First-principles data

| Formula | Symmetry | Functional | Result |
|---|---|---|---|
| AgRh2Se4 | Fd-3m | r2SCAN | unscreened Drude plasma frequency ħω_p 2.01 eV; lowest bulk plasmon energy 19.50 eV; solar absorptance of an opaque sample 58 %; daylight transmission at 10 nm thickness 31 %; average imaginary part of the interband relative permittivity (800–2500 nm) 12 |
| Sc2Cu3Si | P63/mmc | r2SCAN | unscreened Drude plasma frequency ħω_p 2.99 eV; smallest principal value of unscreened ħω_p 2.87 eV; lowest bulk plasmon energy 15.33 eV; solar absorptance of an opaque sample 44 %; daylight transmission at 10 nm thickness 27 %; hyperbolic spectral bandwidth Δ(ħω) 0.00 eV |